- ReMn3As4 (space group Pm): r²SCAN largest site-resolved magnetic moment 3.77 μB, J_s 0.87 T, abs(P(E_F)) 72 %, energy gain of the FM state over the most stable alternative spin configuration 36 meV per magnetic atom
- KGd2AgS4 (space group Cmcm, No. 63): r²SCAN largest site-resolved magnetic moment 6.96 μB, J_s 0.00 T, energy gain of the FM state over the most stable alternative spin configuration -3 meV per magnetic atom
- Mn7GeN2 (space group P4/mmm, No. 123): r²SCAN largest site-resolved magnetic moment 4.07 μB, J_s 0.24 T, abs(P(E_F)) 18 %, energy gain of the FM state over the most stable alternative spin configuration -120 meV per magnetic atom
- Ba2NiO4 (space group I4/mmm, No. 139): r²SCAN (remark: the magnetic order is undecided) largest site-resolved magnetic moment 0.70 μB, J_s 0.09 T, abs(P(E_F)) 65 %, energy gain of the FM state over the most stable alternative spin configuration 0.0 meV per magnetic atom
- La3Cu2 (space group C2/m, No. 12): r²SCAN (remark: the magnetic order is undecided) largest site-resolved magnetic moment 0.15 μB, J_s 0.00 T, abs(P(E_F)) 0.00 %, energy gain of the FM state over the most stable alternative spin configuration 3 meV per magnetic atom
- MnTi2F9 (space group P-3m1, No. 164): r2SCAN+U (remark: the magnetic order is undecided) largest site-resolved magnetic moment 4.24 μB, J_s 0.38 T, abs(P(E_F)) 100 %, energy gain of the FM state over the most stable alternative spin configuration 1 meV per magnetic atom
- AlMoO3 (space group P21/m, No. 11): r2SCAN+U largest site-resolved magnetic moment 1.72 μB, J_s 0.00 T, energy gain of the FM state over the most stable alternative spin configuration -78 meV per magnetic atom
- Ca3RuO6 (space group R-3, No. 148): r²SCAN largest site-resolved magnetic moment 1.17 μB, J_s 0.17 T, abs(P(E_F)) 100 %, energy gain of the FM state over the most stable alternative spin configuration 17 meV per magnetic atom
- GdI4 (space group C2/m): r²SCAN largest site-resolved magnetic moment 7.01 μB, J_s 0.00 T, energy gain of the FM state over the most stable alternative spin configuration -1 meV per magnetic atom
- LaTi4Se8 (space group R-3m): r²SCAN (remark: the magnetic order is undecided) largest site-resolved magnetic moment 0.70 μB, J_s 0.10 T, abs(P(E_F)) 80 %
- AlCrO3 (space group R-3, No. 148): r2SCAN+U largest site-resolved magnetic moment 2.41 μB, J_s 0.00 T, energy gain of the FM state over the most stable alternative spin configuration -76 meV per magnetic atom
- Zr3Mn2Ga6 (space group Pmmn, No. 59): r²SCAN largest site-resolved magnetic moment 3.49 μB, J_s 0.00 T, abs(P(E_F)) 0.00 %, energy gain of the FM state over the most stable alternative spin configuration -28 meV per magnetic atom